Calculated properties

GGA-PBE predicts that pyrite-type PtP2 (Pa-3) has a magnetic moment of 0.00 Bohr magnetons per atom.
r2SCAN+rVV10 predicts that CsTlHgF<sub>6</sub> (P312, trigonal) has a magnetic moment of 0.00 Bohr magnetons per atom.
r²SCAN gives KInTe<sub>2</sub> (I-4m2, tetragonal) a magnetic moment of 0.00 Bohr magnetons per atom.
r²SCAN predicts that Co3ZnN (Pm-3m) has a magnetic moment of 0.71 Bohr magnetons per atom.
r2SCAN+rVV10 predicts that KYF<sub>4</sub> (potassium yttrium tetrafluoride) (P4/mmm, tetragonal) has a magnetic moment of 0.00 Bohr magnetons per atom.
r2SCAN+rVV10 predicts that Ca5Sb2Te3Cl10 (R-3m) has a magnetic moment of 0.00 Bohr magnetons per atom.
r²SCAN gives Ni<sub>3</sub>GeTe<sub>2</sub> (P6<sub>3</sub>/mmc, hexagonal) a magnetic moment of 0.00 Bohr magnetons per atom.
GGA-PBE predicts that CoGe (P6/mmm) has a magnetic moment of 0.00 Bohr magnetons per atom.
HSEsol gives BIBO (BiBO) a magnetic moment of 0.00 Bohr magnetons per atom.
r2SCAN+U gives Ca2Fe2O5 (Pnma) a magnetic moment of 0.00 Bohr magnetons per atom.
r2SCAN+rVV10 gives CuCrTeSe (P3m1, trigonal) a magnetic moment of 0.75 Bohr magnetons per atom.
r2SCAN+U predicts that KFeF<sub>3</sub> (potassium iron trifluoride) (I4/mcm, tetragonal) has a magnetic moment of 0.00 Bohr magnetons per atom.
r2SCAN+rVV10 gives LiAg<sub>3</sub>O<sub>2</sub> (Ibam, orthorhombic) a magnetic moment of 0.00 Bohr magnetons per atom.
r²SCAN gives NaPd<sub>2</sub>O<sub>4</sub> (R-3m, rhombohedral) (remark: the magnetic order is undecided) a magnetic moment of 0.14 Bohr magnetons per atom.
r2SCAN+rVV10 predicts that MgSn2F6 (P3m1) has a magnetic moment of 0.00 Bohr magnetons per atom.
GGA-PBE predicts that NaClO<sub>3</sub> (sodium chlorate) (P2<sub>1</sub>3, cubic) has a magnetic moment of 0.00 Bohr magnetons per atom.
GGA-PBE predicts that Li<sub>2</sub>Sb (P-62m, hexagonal) has a magnetic moment of 0.00 Bohr magnetons per atom.
GGA-PBE predicts that LiZrIrSn (F-43m) has a magnetic moment of 0.00 Bohr magnetons per atom.
r²SCAN gives Sr<sub>3</sub>Mo<sub>2</sub>O<sub>5</sub>I<sub>2</sub> (I4/mmm, tetragonal) a magnetic moment of 0.00 Bohr magnetons per atom.
GGA-PBE predicts that NaScSe<sub>2</sub> (Fd-3m, cubic) has a magnetic moment of 0.00 Bohr magnetons per atom.
r2SCAN+D4 gives RhSbSe (Pmn2<sub>1</sub>, orthorhombic) a magnetic moment of 0.00 Bohr magnetons per atom.
GGA-PBEsol predicts that Sc<sub>3</sub>Ni<sub>4</sub>Si<sub>4</sub> (Immm, orthorhombic) has a magnetic moment of 0.00 Bohr magnetons per atom.
GGA-PBE predicts that Tm2Ir5B2 (R-3m) (remark: 4f moments left out) has a magnetic moment of 0.00 Bohr magnetons per atom.
r2SCANh gives scheelite-type barium tungstate a magnetic moment of 0.00 Bohr magnetons per atom.